{"compound": "BaZnGa2", "space_group": "Cmcm", "method": "GGA-PBEsol", "remark": "without LO-TO splitting", "highest zone-center phonon [cm⁻¹]": 204}
{"compound": "CaBrCl", "space_group": "Cmmm", "method": "PET-MAD-S 1.6 (machine-learned potential)", "remark": "without LO-TO splitting", "highest zone-center phonon [cm⁻¹]": 235}